Calculated properties

reaction MoO2(CH3C(O)CC(CH3)O)(acac)* → MoO2(acac)* + CH3C(O)CC(CH3)O* on Mo(110), acac: acetylacetonate; harmonic transition-state theory on optB88-vdW//rev-vdW-DF2 (remark: the same calculation in rev-vdW-DF2 missed its lab check on barriers; close to its periodic image, so may depend on the cell's size; the barrier may be too low, as DFT didn't follow the whole path; the barrier may be far too high, as the path may not begin at the reactant's lowest pose); log10(kf/s⁻¹) at 200 °C 6.7; log10(kf/s⁻¹) at 300 °C 7.9; log10(kf/s⁻¹) at 400 °C 8.8
reaction Rh(EtCp)(chd)* + O* → Rh(chd)* + cyclo[C(CH2CH3)(O)CHCHCHCH]* on Rh(211), chd: 1,3-cyclohexadiene; harmonic transition-state theory on optB88-vdW//rev-vdW-DF2 (remark: the same calculation in rev-vdW-DF2 missed its lab check on barriers; a much lower path may exist; only an estimate, as no saddle converged); common logarithm of the rate constant of the forward reaction in s⁻¹ per site, at 200 °C and unit coverages -12.8; common logarithm of the rate constant of the forward reaction in s⁻¹ per site, at 300 °C and unit coverages -8.2; common logarithm of the rate constant of the forward reaction in s⁻¹ per site, at 400 °C and unit coverages -4.9; log10(k_rev/s⁻¹) at 300 °C, per site at unit coverages -12.6
reaction HCl* → Cl* + H* on Si-terminated CoSi2(111) precovered with 8.1 Cl per nm², supercell area of 1.12 nm²; harmonic transition-state theory on rev-vdW-DF2 (remark: this method missed its lab check on clean surfaces' barriers; the surface itself rearranges; the barrier may be too high, as the path starts above the reactants' lowest state); log10(kf/s⁻¹) at 200 °C -7.5; log10(kf/s⁻¹) at 300 °C -4.3; log10(kf/s⁻¹) at 400 °C -2.1; log10(k_rev/s⁻¹) at 300 °C, per site at unit coverages 2.7
surface reaction NH3* + F* ⟶ NH2* + HF* on the Ir(111) slab; harmonic transition-state theory on rev-vdW-DF2 (remark: this method missed its lab check on barriers; a lower minimum lies just before the saddle); common logarithm of the rate constant of the forward reaction in s⁻¹ per site, at 200 °C and unit coverages 5.1; common logarithm of the rate constant of the forward reaction in s⁻¹ per site, at 300 °C and unit coverages 6.6; common logarithm of the rate constant of the forward reaction in s⁻¹ per site, at 400 °C and unit coverages 7.6
the reaction Mo(NH)(OH)Cl2* → Mo(NH)(OH)Cl* + Cl* on Mo/N-terminated β-Mo2N(001); harmonic transition-state theory on r2SCAN+rVV10//rev-vdW-DF2 (remark: the same calculation in rev-vdW-DF2 missed its lab check on barriers; the program warned about an electronic state); log10(kf/s⁻¹) at 200 °C 5.4; log10(kf/s⁻¹) at 300 °C 6.8; log10(kf/s⁻¹) at 400 °C 7.7; log10(k_rev/s⁻¹) at 300 °C, per site at unit coverages 7.1
reaction Ru(cymene)(chd)* → Ru(chd)* + cymene* on Ru(10-15), chd: 1,3-cyclohexadiene, cymene: p-cymene; harmonic transition-state theory on r2SCAN+rVV10//rev-vdW-DF2 (remark: the same calculation in rev-vdW-DF2 missed its lab check on barriers; the barrier may be far too high, as the path may not begin at the reactant's lowest pose); log10(kf/s⁻¹) at 200 °C 2.4; log10(kf/s⁻¹) at 300 °C 4.2; log10(kf/s⁻¹) at 400 °C 5.4; log10(k_rev/s⁻¹) at 300 °C, per site at unit coverages -2.0; log₁₀ of the surface reaction probability per collision from the gas phase at 300 °C 0.0
breakdown of CH3C(CH)(CH3)NH2 already adsorbed on copper (111) into CH3C(CH)CH3* and NH2*; harmonic transition-state theory on optB88-vdW//rev-vdW-DF2 (remark: the same calculation in rev-vdW-DF2 missed its lab check on barriers); log10(kf/s⁻¹) at 200 °C 2.8; log10(kf/s⁻¹) at 300 °C 4.7; log10(kf/s⁻¹) at 400 °C 6.1; log10(k_rev/s⁻¹) at 300 °C, per site at unit coverages 3.9
SiClCH2CHCH2(ads) → CH2CHCH2(ads) + SiCl(ads) on mixed-terminated (Ni/Si) NiSi(111); harmonic transition-state theory on RPBE//rev-vdW-DF2 (remark: the surface itself rearranges); log10(kf/s⁻¹) at 200 °C 3.9; log10(kf/s⁻¹) at 300 °C 5.7; log10(kf/s⁻¹) at 400 °C 6.9
the reaction AlH(CH3)Cl* → Al(CH3)Cl* + H* on Al/Ni-terminated NiAl(110); harmonic transition-state theory on rev-vdW-DF2 (remark: this method missed its lab check on barriers); log10(kf/s⁻¹) at 200 °C 12.7; log10(kf/s⁻¹) at 300 °C 12.8; log10(kf/s⁻¹) at 400 °C 12.9; log10(k_rev/s⁻¹) at 300 °C, per site at unit coverages 11.6; log₁₀ of the surface reaction probability per collision from the gas phase at 300 °C 0.0
dissociation of adsorbed C2 into 2 C adatoms on Hf/N-terminated HfN(100); harmonic transition-state theory on r2SCAN+rVV10//rev-vdW-DF2 (remark: the same calculation in rev-vdW-DF2 missed its lab check on barriers; the program warned about an electronic state); log10(kf/s⁻¹) at 200 °C -18.8; log10(kf/s⁻¹) at 300 °C -13.3; log10(kf/s⁻¹) at 400 °C -9.5; log10(k_rev/s⁻¹) at 300 °C, per site at unit coverages -1.7
the reaction AlCl2F* → AlCl2* + F* on Al-terminated γ-TiAl(110); harmonic transition-state theory on optB88-vdW//rev-vdW-DF2 (remark: the same calculation in rev-vdW-DF2 missed its lab check on barriers); log10(kf/s⁻¹) at 200 °C 7.0; log10(kf/s⁻¹) at 300 °C 8.1; log10(kf/s⁻¹) at 400 °C 8.9; log10(k_rev/s⁻¹) at 300 °C, per site at unit coverages 10.9; log₁₀ of the surface reaction probability per collision from the gas phase at 300 °C 0.0
reaction SiN(CH3)2* → N(CH3)2* + Si* on Si-terminated ZrSi2(021) (axes c < a < b); harmonic transition-state theory on r2SCAN+rVV10//rev-vdW-DF2 (remark: the same calculation in rev-vdW-DF2 missed its lab check on barriers); log10(kf/s⁻¹) at 200 °C 0.7; log10(kf/s⁻¹) at 300 °C 2.6; log10(kf/s⁻¹) at 400 °C 3.9; log10(k_rev/s⁻¹) at 300 °C, per site at unit coverages 0.6
the reaction Al(C2H5)F2* → AlF2* + C2H5* on Al/Ir-terminated IrAl(110); harmonic transition-state theory on RPBE//rev-vdW-DF2 (remark: the saddle has no imaginary mode on a rigid slab; an earlier saddle may be higher); log10(kf/s⁻¹) at 200 °C 8.1; log10(kf/s⁻¹) at 300 °C 8.8; log10(kf/s⁻¹) at 400 °C 9.3; log10(k_rev/s⁻¹) at 300 °C, per site at unit coverages 7.6; log₁₀ of the surface reaction probability per collision from the gas phase at 300 °C 0.0
surface reaction CH3CO_ads → CH2CO_ads + H_ads on single-crystal Co(0001); harmonic transition-state theory on optB88-vdW//rev-vdW-DF2 (remark: the same calculation in rev-vdW-DF2 missed its lab check on barriers); log10(kf/s⁻¹) at 200 °C 5.7; log10(kf/s⁻¹) at 300 °C 6.9; log10(kf/s⁻¹) at 400 °C 7.7; log10(k_rev/s⁻¹) at 300 °C, per site at unit coverages 8.2
Si2H6* → 2 SiH3* on the Ru/Si-terminated (110) surface of CsCl-type RuSi; harmonic transition-state theory on RPBE//rev-vdW-DF2 (remark: an adsorbate has partly split; it probably has a faster way to split); log10(kf/s⁻¹) at 200 °C 3.8; log10(kf/s⁻¹) at 300 °C 5.5; log10(kf/s⁻¹) at 400 °C 6.8
dissociation of adsorbed SiH4 into SiH3* and H* on Si-terminated t-MoSi2(112) (tetragonal); harmonic transition-state theory on RPBE//rev-vdW-DF2 (remark: the reactant is unbound in this method, so this means little); log10(kf/s⁻¹) at 200 °C 5.0; log10(kf/s⁻¹) at 300 °C 6.0; log10(kf/s⁻¹) at 400 °C 6.7
SiClF(ads) → SiCl(ads) + F(ads) on Si-terminated C54-phase TiSi2(111); harmonic transition-state theory on rev-vdW-DF2 (remark: this method missed its lab check on barriers); log10(kf/s⁻¹) at 200 °C 3.8; log10(kf/s⁻¹) at 300 °C 5.3; log10(kf/s⁻¹) at 400 °C 6.4; log10(k_rev/s⁻¹) at 300 °C, per site at unit coverages 8.1